crystal	system	method	remark	q(EF = E_VBM), 4H-SiC [e]	most stable charge state when EF lies at the CBM of 4H-SiC [e]
near-interface C dangling bond with three Si back-bonds at SiO2 on both polar faces of 4H-SiC, in model 2	1.0 Å inside 4H-SiC from interface 2, SiO2/4H-SiC on the (000-1) C face	HISS	one site in one model; shallow levels aren't counted	0.00	-1